[r²SCAN+rVV10] Ba₂YInS₅(010) [Cmc2₁], S termination above InS: outer atoms move out from slab middle (S) = -0.05 Å
[DFT (r2SCAN)] Zr₆CuBi₂(101̄0) [P6̄2m], Zr termination above Bi: outer atoms move out from slab middle (Zr) = -0.38 Å
[DFT (r2SCAN)] BaPr₂MnS₅(101) [I4/mcm], a half layer of S termination above S and Pr: outer atoms move out from slab middle (S) = 0.14 Å
[DFT (r2SCAN)] wurtz-stannite AgCd₂GaS₄(010), Cd₂S₂ termination above GaS: outer atoms move out from slab middle (S) = 0.16 Å, outer atoms move out from slab middle (Cd) = -0.63 Å